Computed values

Ca3Cu7MgZn (R3m) by DFT-PBEsol => average DOS within approximately ±0.4 eV of the Fermi level 0.481 states/eV per atom
Zr3Ni4Si3Ge (Imm2), biaxial ε_∥ = -1%, (001) plane by v2-sregTM => average DOS within approximately ±0.4 eV of the Fermi level 0.404 states/eV per atom